Fe₁₆Al₄Ge₃O₃₂ (#1) | HSE06 (remark: the magnetic order is undecided) | maximum local magnetic moment 3.92 μ_B | Js 1.26 T | energy by which FM order is favored over the best competing order -40 meV per magnetic atom